Simulation summary

According to HSE06 on r2SCAN+rVV10 geometries, erbium-doped ZrO2 in the polar Pca2_1 phase, Er on 6.25% of cation sites with compensating V_O on 1.56% of O sites ((001) film, ε_xx = ε_yy = +2%, single SQS cell (Zr30Er2O63)) (remark: not checked against measurements; 4f levels left out) has a theoretical bandgap (counting any defect levels) of 4.82 eV.